r2SCAN+rVV10 predicts that polar orthorhombic (Pca21) HfO2 with La on 3.12% of the cation sites and Nb on 3.12% of the cation sites (stress-free, one quasi-random Hf30LaNbO64 cell, single domain, axis 1 the long one and 3 along the polarization as counted from fluorite) (remark: not checked against measurements) has an elastic constant C11 of 384 GPa, an elastic constant C22 of 407 GPa, an elastic constant C33 of 389 GPa, an elastic constant C23 of 134 GPa, an elastic constant C13 of 113 GPa and an elastic constant C12 of 151 GPa. PBEsol predicts that Pca2_1 ZrO2 with 12.5 cat.% Y clustered on adjacent cation sites and compensating V_O on 3.12% of O sites (zero stress, Zr28Y4O62 supercell, single domain, axis 1 ∥ long axis, axis 3 ∥ P (fluorite reference)) (remark: not checked against measurements; the polar phase is strongly distorted) has an elastic constant C11 of 327 GPa, an elastic constant C22 of 381 GPa, an elastic constant C33 of 378 GPa, an elastic constant C23 of 135 GPa, an elastic constant C13 of 111 GPa and an elastic constant C12 of 134 GPa.